DFT results

Compound  Symmetry  System  Functional  Result
Ge4Si  C2/m, monoclinic  (100) in-plane biaxial strain of -1.6%  PBE  volume per atom 23 Å³ per atom
Hf2VCo  P4/mmm, tetragonal  -  r2SCAN  calculated bandgap 0.0 eV
MoCo2B4  Immm  -3% biaxial strain in the (010) plane  AM05  DOS near EF (about ±0.2 eV) 0.248 states/eV per atom; strain energy per atom 32.16 meV atom⁻¹; mean biaxial stress (tension positive) -22.47 GPa
GeZnO2  P4mm  at 6 GPa  rev-vdW-DF2  calculated bandgap 1.1 eV
Ti3C2Si  P63/mmc  +1% uniaxial strain along [1-100]  LDA  DOS near EF (about ±0.4 eV) 0.315 states/eV per atom
WReS3Se  P3m1, trigonal  -  PBE+D3(BJ)  formation enthalpy -0.6 eV/atom
Mg2ZnS2Se  Cm, monoclinic  -  PET-MAD-S 1.6 (machine-learned potential)  lowest q = 0 optical phonon frequency ν_opt (minus sign if imaginary) 82.46 cm⁻¹
ZnSnBr6  -  2D form, both in-plane lattice constants changed by +2%  HSE06  calculated Eg^dir 3.225 eV